DFT results

We ran r2SCAN+rVV10 on Cu5RuTi6 (No. 35) and found that its mean atomic volume is 14.1 Å³ per atom.

We ran DFT-r2SCAN on CuRh6Mg5 (No. 71) and found that its mean atomic volume is 14.4 Å³ per atom.

We ran DFT-PBEsol on PtPd3Y6La4 (No. 1) and found that its mean atomic volume is 27.0 Å³ per atom.

We ran DFT-r2SCAN on Ga4Co2Zr3 (No. 12) and found that its mean atomic volume is 16.5 Å³ per atom.